{"formula": "short-circuited TiN(111)/Pca2_1-Hf0.5Zr0.5O2(001)/TiN(111) heterostructure with each electrode terminated by its Ti plane", "case": "8 cation planes thick, ordered alloy, rock-salt TiN strained to fit the film, abrupt single-domain model, polarization counted from cubic fluorite, with 1/2 N added for each outermost cation at its top interface, at the top electrode", "xc": "TASK on r2SCAN+rVV10 geometries", "remark": "the same calculation in r2SCAN+rVV10 missed its lab check; a band edge is near the Fermi level in r2SCAN+rVV10, so carriers may spill into the film; electrons in the film probably pin an interface's barrier; includes any change in the interface's bonding", "change in the electron barrier on polarization switching (pointing away from the electrode minus toward it) [eV]": 1.20}
{"formula": "single Co adatom at a type-A step edge (square microfacet) of Au(111)", "xc": "RPBE", "remark": "the same calculation in r2SCAN+rVV10 missed its lab check on metal adatoms", "adsorption energy at the step's foot, from the free atom (negative if bound) [eV]": -3.031}
{"formula": "α-cristobalite SiO2(101) with 4.9 Q3 silanols (single Si-OH) per nm²", "case": "reaction O-H* + V(NEtMe)4 → O-V(NEtMe)3* + HNEtMe (first ligand exchange), in-plane supercell area 1.63 nm²", "xc": "rev-vdW-DF2//r2SCAN+rVV10", "remark": "not checked against measurements; other bonds change too", "reaction energy (from the separated reactants to the separated products) [eV]": -1.22, "reaction energy (from the separated reactants to the adsorbed products, before desorption) [eV]": -1.76, "desorption energy of the gaseous product [eV]": 0.54}
{"formula": "Si", "case": "Sn-N pair (Sn_{Si}–N_{Si}), net magnetization 1 μB (q = 0), 0 μB (q = -1)", "xc": "DD-r2SCAN + one-dimensional multiphonon theory with HSE06 coupling", "remark": "from an extrapolated curve; other routes probably dominate; such values missed their lab check badly, and real capture can be far faster", "direct multiphonon capture cross-section at 300 K (hole capture at charge -1) [cm²]": 1.7e-19}